{"formula": "tantalum(III) nitride", "sg": "P-62m, No. 189", "case": "vacancy-mediated migration of Zn, substitutional on the Ta site, paired with V_Ta", "xc": "optB86b-vdW on r2SCAN geometries", "remark": "not checked against measurements; may not be converged with the cell's size", "solute–vacancy binding enthalpy at 0 K (positive when the pair is bound) [eV]": -0.23}
{"formula": "the gas-phase dissociative electron attachment e⁻ + FeCpEt(CO)2 → FeEt(CO)2 + Cp⁻", "xc": "ωB97M-V//ωB97X-D3(BJ)", "remark": "not checked against measurements", "0 K thermochemical limit for the reaction [eV]": 1.46}
{"formula": "gallium monophosphide", "case": "Li-for-Ga substitution, charge -1, spin 1/2, about C3v symmetry, nucleus: Li with 4 P at 2.33 to 2.54 Å, part of the defect, 2.54 Å from the atom with the most spin", "xc": "hybrid DFT (HSE06)", "smallest-magnitude principal component of the ⁷Li HFC tensor [MHz]": 1.06, "intermediate-magnitude principal component of the ⁷Li HFC tensor [MHz]": -5.67, "⁷Li A-tensor eigenvalue with the largest absolute value [MHz]": -5.67}
{"formula": "pristine Au(111)", "case": "ordered monolayer of the carboxylic acid C12H24O2 (R-COOH → RCOO* + ½ H2, R = undecyl), 3.92 molecules/nm², 2 per cell", "xc": "rev-vdW-DF2", "remark": "this kind of calculation missed its lab check; without the herringbone reconstruction", "z_max(molecules) − z_max(uncoated surface), excluding H atoms [Å]": 12.5}
{"formula": "reaction NH* → H* + N* on Al/Cu-terminated η2-CuAl(001) (axes b < c < a)", "xc": "harmonic transition-state theory on RPBE//rev-vdW-DF2", "log10 of the rate constant of the forward reaction in s⁻¹ at 200 °C": -5.6, "log10 of the rate constant of the forward reaction in s⁻¹ at 300 °C": -2.4, "log10 of the rate constant of the forward reaction in s⁻¹ at 400 °C": -0.1, "log10 of the reverse rate constant in s⁻¹ at 300 °C, per site at unit coverages": 2.3}
{"formula": "third reaction intermediate for NH3-induced rupture of the Si-N bond in a Si(NHSiH3)3-NH2 cluster representing silicon nitride, in aqueous solution", "case": "3 further explicit waters, etchant at 1 mol/L, associative path; at this point: adduct", "xc": "ωB97M-V/SMD//B3LYP-D4", "Wiberg bond index of the Si–N bond to the leaving group": 0.40, "partial charge on the central Si from IAO population analysis [e]": 1.66, "charge of the departing N atom in the intrinsic atomic orbital basis [e]": -0.74, "WBI of the newly formed Si–O bond": 0.52}
{"formula": "conversion of H2O and Sn(OH)3(OSnF3) to SnF3(OH) and Sn(OH)4 in an aqueous medium", "case": "1 M in pure H2O, no dissociation, no explicit solvent waters", "xc": "ωB97M-V/C-PCM//B3LYP-D4", "remark": "checked against only a few measurements", "ΔG of reaction (25 °C) [kJ/mol]": -7.6}
{"formula": "indium zinc oxide (amorphous, 2 In per 1 Zn)", "case": "Zn atom (bonded to 5 O; 2.81 Å from the defect) at interstitial H (charge -1; as a hydroxyl; nearest metals Zn at 2.4 Å, In at 2.5 Å, Zn at 2.8 Å, Zn at 2.8 Å and Zn at 2.9 Å)", "xc": "DFT (r2SCAN)", "remark": "such values missed their lab check; a learned potential made the glass; it may ionize in a larger cell; metals trap two of the electrons, and in HSE06 such forms are almost never as stable as charge +1; includes a lasting rearrangement of the glass", "C_Q (e²qQ/h) of ⁶⁷Zn [MHz]": -22.6, "EFG asymmetry parameter η": 0.23}